Calculated properties

amorphous In2O3, O atom (neighbours In at 2.07 Å (which has 5 O), In at 2.08 Å (6 O), In at 2.14 Å (6 O)), defect-free, quenched sample 2, 1 eV broadening, energy scale calibrated to ZnO's measured peak / LAK with a full core hole on r²SCAN geometries (remark: such values missed their lab check; a learned potential made the glass) / X-ray absorption onset E_onset at the O K edge (0.25 Mb criterion) 531.45 eV / centre of gravity of the oxygen K-edge X-ray absorption spectrum over 528–548 eV 538.09 eV / location of the 1st of 3 maxima in the O K-edge absorption cross-section 534.0 eV / E_peak (O K-edge XAS, 2nd of 3 peaks) 535.7 eV / photon energy at the 3rd of 3 O K-edge absorption maxima 538.1 eV
surface-bound CH3CCHCCH3 on aluminum-terminated RuAl(100) / rev-vdW-DF2 / d(C_ads–Al_surf), shortest 2.12 Å / maximum C–C bond distance in the adsorbate 1.53 Å
non-crystalline Ga2O3, O atom (bonded to 3 Ga; 3.46 Å from the defect) at an O vacancy (charge 0; the missing O was bonded to 3 Ga; nearest metals Ga at 1.2 Å, Ga at 1.9 Å, Ga at 2.5 Å, Ga at 3.3 Å and Ga at 3.4 Å) / r2SCAN meta-GGA (remark: not checked against measurements; a learned potential made the glass; includes a lasting rearrangement of the glass; with the core hole its sign may differ) / initial-state O 1s core-level shift (CLS) from the mean O binding energy in the defect-free film 0.37 eV / change in the atom's initial-state O 1s binding energy on introducing the defect -0.46 eV
wurtzite zinc monoxide (#186), silver dopant on a zinc site, S = 1/2 center, net charge 0, symmetry ~C3v / PBEsol on HSE06 geometries / net spin magnetization summed over all Ag sites 0.34 electrons / net spin magnetization summed over all O sites 0.59 electrons / net spin magnetization summed over all Zn sites 0.07 electrons
aqueous cleavage of the Si-Si bond of Si(NH2)3-SiH3 (a cluster model of silicon-rich nitride) by HF, explicit solvation by 3 further H2O, 1 mol dm⁻³ etchant, associative mechanism as an alternative to the lowest route found / ωB97M-V/SMD//B3LYP-D4 (remark: this method missed its lab check) / ΔG‡ at 25 °C (maximum rise in G from the reactants or any prior minimum) 75.0 kJ/mol
α-cristobalite SiO2(101) with 4.9 single silanols per nm², band of the Si-O stretch of OH bonded to Si (mixed with the bend of OH bonded to Si; motion of the slab's own bonds; 2 modes per cell) at the reacting site before the step Mo(CO)6 → Mo(CO)5* + CO, 1.6 nm² cell / DFT (PBEsol) (remark: not checked against measurements; rough, from few k-points) / I_IR per cell (in-plane, x + y) 310 km/mol
PtAl (P213), Pt on Al's site / r²SCAN + defect scattering theory (remark: not checked against measurements; only the initial slope, as a whole at.% may add far less; may not be converged with the cell's size; spin-orbit coupling would change it) / dρ_0/dc (c → 0) 59.5 μΩ cm per at.%
amorphous InGaZnO4 of low density (5.24 g/cm³), Ga atom (bonded to 5 O; 2.04 Å from the defect) at an O vacancy holding one H (charge +1; as H on metal; the missing O was bonded to 2 In and 1 Ga; nearest metals In at 2.0 Å, Ga at 2.0 Å, In at 2.1 Å, Ga at 3.0 Å and In at 3.5 Å) / HSE06 on r²SCAN geometries (remark: such values missed their lab check; a learned potential made the glass; the sign means little, as η is near 1) / nuclear quadrupole coupling constant C_Q of ⁷¹Ga -11.0 MHz
carbon (C) (#227), sheared along [110] on (001), cell otherwise free to relax / r2SCAN meta-GGA / change in volume when sheared to 1.4% strain 0.0 % / change in volume when sheared to 3.5% strain 0.1 % / change in volume when sheared to 7% strain 0.4 % / change in volume when sheared to 10.5% strain 1.0 % / change in volume when sheared to 14% strain 1.8 % / change in volume when sheared to 17.5% strain 3.0 %
interstitially incorporated Cu in amorphous Sc2O3, averaged over cells with only the lowest-energy site of each counted / r²SCAN+rVV10 on r²SCAN geometries (remark: not checked against measurements; a learned potential made the glass) / trap level E_t − E_v (+/2+) 1.53 eV / trap level E_t − E_v (-/+) 3.43 eV
zinc blende GaN with Mg on 25% of the cation sites and Nb on 12.5% of the cation sites, stress-free, one quasi-random Ga30Mg12Nb6N48 cell / DFT-LDA (remark: not checked against measurements) / energy above the wurtzite phase 55.6 meV per formula unit
bare cubic TaN(100), distorted, reaction Mo(CO)6 → Mo(CO)5* + CO*, supercell area of 1.54 nm² / r²SCAN+rVV10 (remark: a structure isn't fully relaxed; the ideal slab's distortion is peculiar to this cell; the saddle may be that of another motion) / d_TS(Mo–C) of the bond cleaved in the reaction 3.05 Å / lower limit on the imaginary-mode wavenumber at the TS 82 1/cm / ZPE correction to the transition-state energy, relative to the separated reactants -0.03 eV
clean Ru(0001) surface, reaction MoCl5 → MoCl5* (between the inhibitors) at a full inhibitor layer of butanethiol (bound by BuSH → C4H9S* + ½ H2; 5.7 per nm²), less one molecule per cell,, 1.57 nm² periodic slab, gas held at 10 Pa / transition-state theory on rev-vdW-DF2//r²SCAN+rVV10 (remark: not checked against measurements; from a constrained structure, not a true saddle; the adsorbed precursor is ionized, so this holds only at about one per cell; the inhibitors move aside, over an unknown barrier; the top may be a constrained point on the way into the layer; with estimated vibrations) / Arrhenius activation energy of the reaction from the adsorbed state at 400 °C 0.49 eV / decadic logarithm of the rate coefficient in s⁻¹ for reaction out of the adsorbed state at 400 °C 8.5
clean Cu(111) surface, band of the C-C stretch of CH3 bonded to C (mixed with the rock of CH3 bonded to C; skeletal bend at S bonded to C and two Cu; one mode per cell) at the reacting site after the step EtSH → SEt* + H* (EtSH dissociates at a bond to H), simulation cell of 0.9 nm² / r²SCAN+rVV10 (remark: not checked against measurements; the product may have lower forms) / IR band intensity per simulation cell (electric field along the surface normal) 0.4 km/mol
4H-SiC(0001), with one OH on each top Si atom, ordered monolayer of the silanetriol C18H40O3Si (O-H* + R-Si(OH)3 → O-Si(OH)2R* + H2O, R = octadecyl), molecular coverage 4.07 nm⁻², 1 per periodic cell / r²SCAN+rVV10 on rev-vdW-DF2 geometries (remark: not checked against measurements; on the hexagonally stacked one of this polytype's two terraces; the silanes aren't cross-linked) / average reaction energy per adsorbate (uncoated surface and gas as reference, negative = favourable) -1.97 eV
gaseous TaCl2⁻, anion of: tantalum dichloride / ωB97M-V//ωB97X-D3(BJ) (remark: a ground state's spin is unsure) / ground-state multiplicity 3
the gas-phase ion-pair formation e⁻ + ZrCpCl → ZrCl⁺ + Cp⁻ + e⁻ / B2GP-PLYP-D3(BJ)//ωB97X-D3(BJ) (remark: not checked against measurements) / thermochemical threshold at 0 K 9.84 eV
gaseous LaF, name: lanthanum monofluoride / ωB97X-D3(BJ) / internuclear separation R(La–F) 2.092 Å
Cu self-diffusion along the coincidence interface of Cu(111) with Al-terminated α-Al2O3(0001), matched at 13:4 surface cells, rotated by 13.9°, Al2O3 strained by -4.2% and -4.2% / RPBE (remark: the same calculation in r2SCAN missed its lab check; an idealized interface; metastable, as the host can rebuild around the defect; the cell's two interfaces act on each other across the thin layer) / E_a along [-101], with any defect formation energy included 0.90 eV / E_a along [1-21], with any defect formation energy included 0.90 eV / minimum activation energy over directions, referenced to bulk diffusion -0.79 eV
c-elemental silicon, zinc on a lattice site complexed with a single vacancy, charge -1, spin 1/2, about Cs symmetry, nucleus: Si with 4 Si at 2.35 to 2.36 Å, 3.98 Å from the atom with the most spin, mean of 2 alike / r²SCAN on HSE06 geometries (remark: the isotropic part lacks core polarization) / Si-29 contact hyperfine constant -13.8 MHz / axial spin-dipolar term b of the ²⁹Si A-tensor (A∥ = a_iso + 2b) -2.88 MHz
fcc Ir Σ9 (221)[1-10] symmetrical tilt grain boundary with P impurity, area per solute atom of 0.89 nm² / DFT (PBEsol) (remark: the same calculation in r2SCAN missed its lab check) / E_seg at the most favorable segregation site, relative to a substitutional site in bulk Ir (negative if bound) -2.01 eV
the gas-phase reaction GeCl4(AsH3) → GeCl4 + AsH3 / r²SCAN-D4//PBE0-D3(BJ) (remark: not checked against measurements; a ligand is only loosely held) / bond dissociation energy at 298 K (as an enthalpy) 2.1 kJ/mol
CHC(ads) on Mo(321), A = 1.11 nm² / optB88-vdW//rev-vdW-DF2 (remark: the surface itself rearranges; a forced packing, past saturation) / integral formation energy per adsorbate at 12.6 nm⁻², CH4(g)/H2(g) references 2.82 eV
elemental tantalum (Ta) (#229), F trapped at a vacancy, equilibrated vacancies, P_HF = P_H2 = 1 bar, provided no compound phase forms / PBEsol on rescaled r²SCAN geometries (remark: not checked against measurements) / log₁₀ solubility of F (F/host atomic ratio) at 100 °C -37.8 / log₁₀ solubility of F (F/host atomic ratio) at 400 °C -22.5 / log₁₀ solubility of F (F/host atomic ratio) at 800 °C -15.3
Σ59 (553)[1-10] symmetric tilt grain boundary in fluorite CoSi2 / PBEsol + Landauer transport (remark: the same calculation in r2SCAN missed its lab check on pure metals' clean boundaries; a lower structure may exist) / resistance-area product 3.28 fΩ m² / average probability of electron reflection 73.0 % / G/A (Landauer) 0.2227 ×10¹⁵ S/m²
sinoite (disilicon dinitride oxide), copper dopant on a silicon site, Q = +1, S = 2, ~C1 / PBEsol on HSE06 geometries / net spin magnetization summed over all Cu sites 0.89 electrons / net spin magnetization summed over all N sites 2.54 electrons / net spin magnetization summed over all O sites 0.49 electrons / net spin magnetization summed over all Si sites 0.07 electrons
a free-standing (001) film of 6 cation layers cut from tetragonal (P42/nmc) ZrO2, indexed on a 3.6 × 3.6 × 5.2 Å cell, at +1.5% biaxial strain, bare / one-shot HSE06 on r²SCAN+rVV10 orbitals and geometries (remark: this method missed its lab check; it may have no barrier to the lower form; only metastable; the k-mesh can miss a band edge) / mean bulk-based ionization potential (IP) of the top and bottom surfaces 8.58 eV
Cl⁻ formation from gas-phase ZnCl by electron attachment with loss of atomic Zn / CCSD(T)//ωB97X-D3(BJ) (remark: not checked against measurements) / thermochemical threshold at 0 K -1.42 eV
OH-terminated amorphous HfO2 (6.7 OH nm⁻²), HfI4 adsorbed on a full inhibitor layer of butylphosphonic acid (bound by BuPO3H2 + OH* → PC4H10O3* + H2O; 3.3 per nm²), less one molecule per cell,, supercell area of 1.19 nm² / transition-state theory on ωB97M-V//r²SCAN+rVV10 (remark: not checked against measurements; one patch of a glass that a learned potential made; with estimated vibrations) / k_B T² d ln k_des/dT for molecular desorption at 250 °C 1.85 eV / log10 of the molecular desorption rate constant in s⁻¹ at 150 °C -4.0 / log10 of the molecular desorption rate constant in s⁻¹ at 250 °C 0.2 / log10 of the molecular desorption rate constant in s⁻¹ at 350 °C 3.1
gas-phase reaction [V(NH2)4]2 → 2 V(NH2)4 / a collision-limit estimate on r²SCAN-D4//PBE0-D3(BJ) (remark: not checked against measurements; a ground state's spin is unsure) / log₁₀ of the upper-bound high-pressure-limit rate coefficient in s⁻¹ at 200 °C 11.8
gaseous Zn(NMe2)2, name: bis(dimethylamido)zinc / ωB97X-D3(BJ) / Zn–N distance (center to ligand) 1.804 Å / θ_N-Zn-N 180 deg
amorphous multicomponent oxide with In, Ga and Zn cations in a mole ratio of 2:1:2, Zn atom (bonded to 4 O; to 5 O without the defect; 3.93 Å from the defect) at an O vacancy (charge 0; the missing O was bonded to 1 In and 2 Ga; nearest metals Ga at 1.6 Å, Ga at 1.6 Å, In at 2.7 Å, Ga at 3.2 Å and Zn at 3.3 Å) / LAK on r²SCAN geometries (remark: such values missed their lab check; a learned potential made the glass) / ⁶⁷Zn NMR quadrupolar coupling parameter C_Q -15.9 MHz